| Crystal | Space group | System | Functional | Remark | Result |
|---|---|---|---|---|---|
| SiI/TiSi(210) adsorption system (Si-terminated surface, crystal axes chosen so that b < c < a) | - | - | r²SCAN+rVV10//rev-vdW-DF2 | the same calculation in rev-vdW-DF2 missed its lab check | reaction energy to form it from the gases SiH₄, HI and H₂ -1.20 eV |
| C | Fd-3m | interstitial O, in the lowest form on its migration path | PBEsol | the same calculation in r2SCAN missed its lab check | defect relaxation volume for q = 0 9.7 Å^3 |
| deprotonation of [Fe(NH₂OH)(H₂O)₅]²⁺ in water to give [Fe(NH₂OH)(OH)(H₂O)₄]⁺ and H⁺ | - | ligand, in any protonation state: hydroxylamine | PBE0-D3(BJ)/SMD//B3LYP-D4 with 12 explicit outer waters | the same calculation in ωB97M-V/SMD missed its lab check; the method's mean absolute error on like measurements is 2.2 log units | negative base-10 logarithm of the acid dissociation constant at 25 °C 8.4 |
| gas-phase reaction Si(CH3)2(N(CH3)2)2 + cyclo[NHSiH2NHSiH2] → Si(CH3)2(N(CH3)2)(NHSiH2NHSiH2N(CH3)2) | - | second reactant: a molecular model of a silazane ring of two Si; surface modeled: silicon nitride | r²SCAN-D4//ωB97X-D3(BJ) | not checked against measurements; a structure keeps a stray imaginary mode | singlet TS enthalpy relative to isolated reactants (T = 298 K) 40.9 kJ mol⁻¹ |
| Br-doped Nb(110) (one substitutional dopant, site 4.6 Å below the surface) | - | - | r²SCAN+rVV10 on rescaled rev-vdW-DF2 geometries | the same calculation in rev-vdW-DF2 missed its lab check on pure metals | E_sub (Br from HBr(g) − ½H₂(g), Nb to Nb(s)) 1.57 eV |
| In-Ga-Zn oxide (amorphous, 2:1:2 metal atomic ratio) | - | H atom (neighbours Zn at 1.68 Å (which has 4 O), Ga at 1.99 Å (4 O); nearest O at 2.15 and 2.41 Å) with the most spin in its sphere at interstitial H (charge 0; as H on metal; nearest metals Zn at 1.7 Å, Ga at 2.0 Å, In at 2.9 Å, In at 3.0 Å and Ga at 3.2 Å) | HSE06 on r²SCAN geometries | a learned potential made the glass; the structure isn't a minimum in HSE06; this form is never the stable one in HSE06 | ¹H Fermi contact hyperfine coupling 866 MHz; ¹H A-tensor principal value (smallest by absolute value) 864 MHz; ¹H HFCC (intermediate-magnitude principal component) 867 MHz; largest-magnitude eigenvalue of the ¹H hyperfine matrix 869 MHz |
| the gas-phase ion-pair formation e⁻ + EtCHO → CH2CH2CHO⁺ (much stretched) + H⁻ + e⁻ | - | parent molecule: propanal | ωB97M-V//ωB97X-D3(BJ) | not checked against measurements; DFT may falsely share the charge between the ion's pieces | thermodynamic threshold energy at 0 K 11.63 eV |
| one Ag atom on free-standing monolayer 1H-MoSe2 with O in place of one Se of the upper face | - | where it lands from above, in a periodic sheet of 81 atoms | HSE06+rVV10 on r²SCAN+rVV10 geometries | - | HOMO energy relative to the vacuum level on the atom's side -4.47 eV; lowest unoccupied level relative to vacuum on the atom side -3.88 eV |
| Si-rich hydrogenated amorphous silicon nitride (a-SiN:H, 13 at.% H, Si₅₂N₅₆H₁₆ supercell) | - | reaction Si-H + HF → Si-F + H2 of one molecule with one Si-H bond, one site selected as typical, initial bond length 1.47 Å, attacked Si linked to 1 H and 3 N, leaving-group H to 1 Si | r²SCAN on r²SCAN+rVV10 geometries | not checked against measurements; the glass is a bond-switching model | energy of the molecular precursor state relative to the gas-phase molecule plus the empty glass 0.34 eV |
| bulk diffusion of boron in bcc tungsten | - | - | r2SCAN | this method missed its lab check | diffusion activation energy Q, including any defect formation 1.70 eV |
| ruthenium metal | P6₃/mmc, #194 | free-standing (101̄0) slab, 3.05 nm thick,, 26 atomic layers thick, outermost Ru layer on each side 0.78 Å from the subsurface layer before relaxation | RPBE on rescaled r²SCAN geometries | this method missed its lab check on elements' work functions | workfunction ϕ 4.60 eV |
| SrRuO₃/t-PbTiO₃ (P4mm)/SrRuO₃ (001) junction with SrO-terminated electrodes at zero bias (short circuit) | - | 17 cation planes thick, ending in TiO2, cubic perovskite SrRuO3 strained to fit the film, abrupt single-domain model, with Hf in place of all the outermost cations at its top interface, polarized away from the top interface, at the interface that the polarization points toward | r²SCAN+rVV10 | not checked against measurements | Ti(film)–O(electrode) contacts per unit interface area 6.6 per nm²; minimum distance between Ti in the film and O in the electrode 1.81 Å; average Ti–O contact length (Ti in the film, O in the electrode) 1.81 Å; O(film)–Sr(electrode) contacts per unit interface area 26.6 per nm²; minimum distance between O in the film and Sr in the electrode 2.97 Å; average O–Sr contact length (O in the film, Sr in the electrode) 2.97 Å |